Computed values

- interstitial Cu at the Σ13 (510)[001] symmetric tilt grain boundary in rock-salt TiN, A = 0.91 nm² per solute: GGA-PBEsol (remark: not checked against measurements) segregation energy from an interstitial site in bulk TiN (negative if bound) (most stable site) -7.29 eV